Computed values

Formula  Symmetry  System  Theory  Remark  Surface energy γ [J/m2]
VMo$_{4}$GeSi$_{2}$ (101) surface  I4/mcm, No. 140  t$_{film}$ = 10.8 Å  r2SCAN  -  2.24
Sr$_{2}$CaAg$_{3}$ (10$\bar{1}$0) surface  P$\bar{3}$m1, No. 164  t$_{film}$ = 9.3 Å  HSE06  doubtful: it includes the strain energy of another functional's geometry  0.56
Li$_{2}$O (lithium oxide)  P4$_{2}$/mnm, No. 136  (100) facet, t$_{film}$ = 10.7 Å  r2SCAN  -  0.94
CoNiCu$_{6}$ (11$\bar{2}$0) surface  P3m1, No. 156  t$_{film}$ = 3.7 Å  HSE06  doubtful: it includes the strain energy of another functional's geometry  1.54
Rb$_{2}$HgO$_{2}$ (110) surface  I4/mmm, No. 139  t$_{film}$ = 5.8 Å  HSE12s+SOC  doubtful: it includes the strain energy of another functional's geometry  0.15
LaYAl$_{2}$ (110) surface  P4/mmm, No. 123  t$_{film}$ = 20.6 Å  LDA  doubtful: it includes the strain energy of another functional's geometry  1.22
Pb$_{5}$CdS$_{6}$ (10$\bar{1}$0) surface  P$\bar{3}$m1, No. 164  t$_{film}$ = 3.6 Å  HISS+SOC  doubtful: it includes the strain energy of another functional's geometry  0.37
Ti5Co4Al  P4/mmm  (101) surface, 5.7 Å film  PBEsol  -  2.51